1. low-density a-InGaZnO4 model with ρ = 5.24 g·cm⁻³, O atom (bonded to 2 In and 1 Zn at 1.86 to 2.06 Å), defect-free, melt-quenched sample 1: LAK on r2SCAN geometries (remark: such values missed their lab check; a learned potential made the glass) ¹⁷O C_Q 2.75 MHz